DFT results

orthorhombic F3LiV [Cmc2_1] by HSE → Heyd–Scuseria–Ernzerhof (HSE06) energy gap Eg 4.00 eV
rhombohedral HLa3O5Sb [R3m] by HSE → Heyd–Scuseria–Ernzerhof (HSE06) energy gap Eg 1.35 eV
monoclinic Ca2Fe3O8 [C2] by HSE → Heyd–Scuseria–Ernzerhof (HSE06) energy gap Eg 2.03 eV
Ni4MnO5 [R-3m] by HSE → Heyd–Scuseria–Ernzerhof (HSE06) energy gap Eg 3.77 eV
tetragonal Cr2NiS4 [I4_1md] by HSE → Heyd–Scuseria–Ernzerhof (HSE06) energy gap Eg 1.34 eV
NiF3 [P312] by HSE → Heyd–Scuseria–Ernzerhof (HSE06) energy gap Eg 2.62 eV
wolframite-type MnO4Re by HSE → Heyd–Scuseria–Ernzerhof (HSE06) energy gap Eg 0.68 eV
rhombohedral MnS6Tl2 [R-3] by HSE → Heyd–Scuseria–Ernzerhof (HSE06) energy gap Eg 1.17 eV
hexagonal BaFeO3 [P6_3mc] by HSE → Heyd–Scuseria–Ernzerhof (HSE06) energy gap Eg 1.52 eV
rhombohedral Li2O6TcW [R3] by HSE → Heyd–Scuseria–Ernzerhof (HSE06) energy gap Eg 2.44 eV
MnFeGaO4 [Imma] by HSE → Heyd–Scuseria–Ernzerhof (HSE06) energy gap Eg 1.67 eV
cubic Mn2O7Tl2 [Fd-3m] by HSE → Heyd–Scuseria–Ernzerhof (HSE06) energy gap Eg 1.19 eV; vs expt.: optical gap = 1.6 eV (pyrochlore, 295 K, onset of optical conductivity, with absorption tail below, reflectance)
rhombohedral FeO3V [R-3] by HSE → Heyd–Scuseria–Ernzerhof (HSE06) energy gap Eg 1.64 eV
MnF3 [C2/c] by HSE → Heyd–Scuseria–Ernzerhof (HSE06) energy gap Eg 2.38 eV
tetragonal BrEuF4Y [P4/nmm] by HSE → Heyd–Scuseria–Ernzerhof (HSE06) energy gap Eg 3.66 eV
tetragonal Br5Cs2Mn [P4/mmm] by HSE → Heyd–Scuseria–Ernzerhof (HSE06) energy gap Eg 1.54 eV